Computed values

According to LDA, the hafnium ruthenium titanium oxide HfRu₂TiO₈ (space group Cmmm) has a mean density of states in a window of roughly ±0.4 eV centred on EF of 0.558 states/eV per atom.
At the HSE06 level, the zinc nickel phosphide ZnNiP (space group P4/nmm) shows a computed bandgap energy of 0.0 eV.
According to r²SCAN, the rubidium sodium gallium iodide Rb₂NaGaI₄ (space group P2/m) (4 GPa) has a lowest zone-center optical phonon frequency (negative if imaginary) of 20.54 cm⁻¹, an average ε∞ of 3.973 and a n_avg (long-wavelength limit, mean over directions) of 1.993.
According to PBEsol, the titanium nickel silicide TiNiSi₂ (space group P4/nmm) has a resistivity ρ at 300 K of 25 μΩ·cm.
According to PET-OMat-S (machine-learned potential), the nickel copper telluride NiCuTe (space group F4̄3m) has a bulk modulus of 103 GPa.
At the HSE06 level, the magnesium vanadium oxide Mg₃VO₄ (space group P2/c) (-3.6% biaxial strain parallel to (100)) shows a longest center-to-vertex distance in the Mg coordination polyhedron of 2.094 Å and an out-of-plane strain normal to (100) of 1.853 %.
According to rVV10, NbSSe (space group P3m1) (remark: without LO-TO splitting) has a highest-frequency Γ mode without LO–TO splitting of 362 cm⁻¹.
According to TASK, GeSi₄Sn (space group P3m1) (4 GPa) has a computed bandgap energy of 0.5 eV.
According to DD-PBE0, the rubidium sodium oxide RbNaO (space group F4̄3m) has a computed bandgap energy of 3.6 eV.
According to PET-OMat-S (machine-learned potential), BaCu3O4 (space group Cmmm) (+1% biaxial strain in the (010) plane) has an elastic strain energy of 1.281 meV per atom and a half-trace of the in-plane stress tensor (compression negative) of 1.342 GPa.
According to HSE06, the strontium magnesium selenide SrMg₂Se₃ (space group Immm) has a formation enthalpy of -1.6 eV/atom.
At the HSE06 level, the yttrium tungsten oxide YWO₄ (space group C2/c) shows a V/N of 12 Å3/atom.
At the LDA level, Sc2S2Te (space group Immm) (+3% biaxial strain in the (100) plane) shows an elastic strain energy of 16.20 meV per atom and a half-trace of the in-plane stress tensor (compression negative) of 3.631 GPa.
According to PBEsol, the zirconium niobium carbide ZrNb₃C₃ (space group R3m) has a V/N of 13 Å3/atom.
According to LAK, Pb3Sn2S4Se (space group R3m) (remark: doubtful) has a hole conductivity effective mass (directional harmonic mean) of 0.122 m0.
At the SevenNet-l3i5 (machine-learned potential) level, As₂MgO₆ (space group P3̄1m) (remark: without LO-TO splitting) shows a highest-frequency Γ mode without LO–TO splitting of 692 cm⁻¹.
At the PBEsol level, the Zr-Ir-Ag-Al compound ZrIrAgAl (space group F4̄3m) shows a V/N of 17 Å3/atom.
At the SCAN level, NiAs-type CuSn shows a computed bandgap energy of 0.0 eV.
According to PBEsol, MoRhAl (space group Imm2) (on the lattice of MoRhCu) has a resistivity ρ at 300 K of 27 μΩ·cm.
At the HSE03 level, 3R β-CCuNS shows a computed bandgap energy of 3.3 eV. Experimentally, CCuNS (R3m) has an optical gap of 3.6 eV (β, p-type, absorption edge at 345 nm, diffuse reflectance).
At the PBEsol level, the titanium gallium tin nitride Ti₄GaSnN₂ (space group P6̄m2) shows a computed bandgap energy of 0.0 eV.
At the HSE06+D3(BJ) level, the copper silver sulfide CuAg₇S₄ (space group Cm) shows a V/N of 18 Å3/atom.
At the vdW-DF2 level, the Al-Hf-Bi compound AlHfBi (space group P4/nmm) (same cell size and shape as MgHfBi) shows a mean density of states in a window of roughly ±0.2 eV centred on EF of 0.395 states/eV per atom.
According to HSE06, Ba₂BiLi₂Sb (space group P6̄m2) has a formation enthalpy of -1.1 eV/atom.
At the r²SCAN level, AuCu2PSe4 (space group I-42m) shows a V/N of 22 Å3/atom.
At the PBEsol level, CsRbLi2HfSe4 (space group P2) shows a V/N of 30 Å3/atom.
According to LDA, Sc2HfCu (space group P4/mmm) has a V/N of 18 Å3/atom.
At the r²SCAN level, Ti2CuAl5 (space group Cmmm) shows a computed bandgap energy of 0.0 eV.
At the r²SCAN level, the lanthanum cobalt hydride LaCoH₆ (space group R3̄m) shows a lattice parameter a of 4.535 Å, a lattice constant c of 11.36 Å, a crystallographic density Dx of 5.020 g/cm³, an average nearest-neighbor distance of 1.640 Å, a distance from hydrogen to the closest atom in its first coordination shell of 1.516 Å and a longest center-to-vertex distance in the H coordination polyhedron of 1.516 Å.
At the SevenNet-l3i5 (machine-learned potential) level, BCTi₂ (space group Amm2) (remark: doubtful: the cell and its end members may not have kept one structure) shows a ΔH_mix relative to TiB (Cmcm) and TiC (Cmcm) of 207.4 meV per atom.
At the r²SCAN level, ZrMnCoGe (space group F-43m) (+3% biaxial strain in the (001) plane) shows a V/N of 14 Å3/atom.
At the r²SCAN level, the lanthanum yttrium sulfide La₃YS₆ (space group P3m1) (-1% biaxial strain parallel to (112̄0)) shows an elastic strain energy of 1.040 meV per atom and a half-trace of the in-plane stress tensor (compression negative) of -0.650 GPa.